r2SCAN gives MgRu4Si3 [No. 123] a ruthenium 4d occupation number per atom of 7.7, a normalized first moment of the occupied Ru 4d projected density of states about EF of -2.57 eV, a silicon 3p occupation number per atom of 2.7 and a normalized first moment of the occupied Si 3p projected density of states about EF of -4.58 eV.
r2SCAN predicts that TiNbPt6 [No. 123] has a max. atomic-sphere spin moment ms of 0.36 μB.
r2SCAN gives Ba7Al4Sn9 [No. 42] a calculated band-gap energy of 0.00 eV.
r2SCAN gives Sc3TiRh4 [No. 123] a wavelength of the dip in R(λ) of 480 nm and a reflectivity at the dip wavelength of 35 %.